the ordered Hf0.5Ti0.5Te2(110) surface [Imma] (11.0 Å slab) was studied in DFT (r2SCAN), where its ionization potential (IP) equals 5.22 eV.
Within BLYP, Rh3NiB2 [C2/m] is found to have a density of states within about 0.4 eV of the Fermi energy of 0.612 states/eV per atom.
A sulfur substitutional on oxygen (site 1 of 2) in Y3ScO6 [R-3] (8.33% S-doped) was studied in DFT (LDA), where its calculated maximum bandgap in the neighbourhood of the Fermi energy equals 3.617 eV and its calculated E_gap (HOMO-LUMO) equals 3.617 eV.
Within rVV10, ZrPt2S2Se4 [P3m1] is found to have an E_f of -0.75 eV/atom.
Within r2SCAN+SOC, the (110) surface of PdAuIn2 [P4/mmm] (7.0 Å film) (remark: doubtful: the k-mesh, or the interpolation on it, may be too coarse) is found to have a density of states within about 0.2 eV of the Fermi energy of 0.362 states/eV per atom.
HfTi2Ni2Si3 [Pm] was studied in r2SCAN-L, where its density of states within about 0.4 eV of the Fermi energy equals 0.818 states/eV per atom.
Within DFT-PBEsol, an antimony substitutional on titanium in cesium hexafluorotitanate [Fm-3m] (1 in every 4 substituted) is found to have a total spin magnetic moment of the cell of 1 μB and a highest spin moment of any atom of 0.209 μB.
A neutral vacancy on the zinc sublattice in Y3Rh2AuZn3 [P31m] (27 atoms per supercell, pure elements as reference) was studied in DFT-PBEsol, where its formation energy E_f equals 1.47 eV.
Within DFT (r2SCAN), a neutral vacancy on the magnesium sublattice in Mg2RuGa3 [R-3m] (24-atom host supercell) is found to have a mean outward displacement of first-shell atoms from the defect site of -0.021 angstrom and a maximum host-atom displacement of 0.118 angstrom.
A boron substitutional on silicon in Na2In2SiS6 [Cc] (1 in every 4 substituted) was studied in DFT-PBEsol, where its total spin magnetic moment of the cell equals 1 μB and its highest spin moment of any atom equals 0.242 μB.
the In2GeTe(110) surface [I-42d] (4.5 Å slab) was studied in HISS, where its calculated min. direct gap equals 2.014 eV.
The (100) surface of In3PAs2 [Imm2] (4.3 Å film) was studied in PET-MAD-S 1.6 (machine-learned potential), where its specific surface energy equals 0.52 J/m2.